First-principles data

r2SCAN+U+rVV10 run on VF4 (vanadium(IV) fluoride) (I4/mmm) finished: layer thickness d (between outermost atomic centres) = 3.45 angstrom, monolayer strain on release from the crystal = 0.0 %, centre-to-centre layer separation in the crystal = 3.98 angstrom, shortest interatomic distance between layers = 2.76 angstrom
r2SCAN with HSE06 band edges run on cubic zinc dioxide, Cl_O finished: number of singly occupied orbitals in the +1 charge state = 0.00, number of singly occupied orbitals in the 0 charge state = 1, number of singly occupied orbitals in the -1 charge state = 0.00
DFT-r2SCAN run on Ca2ZnN2 (I4/mmm), (110) surface, ending in Ca2ZnN2 over Ca2ZnN2 finished: outward displacement of the outermost Ca atoms relative to the slab centre = -0.05 angstrom, outward displacement of the outermost Zn atoms relative to the slab centre = 0.07 angstrom, outward displacement of the outermost N atoms relative to the slab centre = -0.05 angstrom
DFT-r2SCAN run on Cu5Ba10O17 (P-1), (001)-oriented surface, terminated by a half-occupied layer of Cu over O and BaO finished: work function = 3.62 eV
r2SCAN with HSE06 band edges run on W2Ag3Na3O6F6 (R-3), S_F (remark: further charges may be stable) finished: number of singly occupied orbitals in the 0 charge state = 1, number of singly occupied orbitals in the -1 charge state = 0.00
DFT-r2SCAN run on α-silver antimony disulfide (C2/c), (31-2)-oriented surface, terminated by 3 S over S finished: average surface stress (f_xx + f_yy)/2 (positive in tension) = 0.2 N/m
r2SCAN+U run on AgVP2O7 (P21/c), (100) surface, ending in O over O and P finished: energy of the lowest unoccupied surface state below the CBM = 0.18 eV, average surface stress (f_xx + f_yy)/2 (positive in tension) = 0.8 N/m
DFT-r2SCAN run on V2Sr3O3S4 (P63), (12-30)-oriented surface, terminated by Sr (out of Sr2O) over O, S, O (out of OS), S (out of OS), VS, SrO (out of Sr2O) and S finished: surface energy = 0.63 J/m2
r2SCAN+rVV10 run on Ca5Sb3 (P63/mcm), (10-11) surface, ending in half a plane of Ca over Sb finished: work function = 3.26 eV
r2SCAN with HSE06 band edges run on Si(CN2)2 (silicon dicarbodiimide) (Pn-3m), P_Si (remark: The perfect crystal gains by a distortion that a defect or a carrier set off in another calculation, so it is probably unstable at 0 K, and these numbers are for the undistorted form) finished: zero-phonon line for hole capture in charge state -1 = 3.11 eV, lattice relaxation energy for hole capture by the -1 charge state = 1.43 eV, mean energy of the phonons coupled to hole capture by a centre of charge -1 = 95 meV, crossing-point barrier for nonradiative multiphonon hole capture by the center in charge state -1 = 0.50 eV, emission peak energy for radiative hole capture in charge state -1 = 1.68 eV, PL band width W(300 K) for hole capture by the -1 state = 0.89 eV
r2SCAN+U run on Ni0.917Mg0.083Ta2O6 (P42/mnm), random alloy finished: average first-neighbour Ni–O interatomic distance = 2.09 angstrom, average first-neighbour Mg–O interatomic distance = 2.09 angstrom
r2SCAN+U run on LaV0.5Y0.5O3 (Pnma), random alloy finished: ΔH_mix = 38.1 meV atom⁻¹, interaction parameter of mixing Ω_mix = 0.762 eV per shared site, net magnetic spin moment μ_spin = 0.00 μ_B/atom, ρ_calc = 6.21 g cm⁻³, unit-cell volume increase over the Vegard value = 0.6 %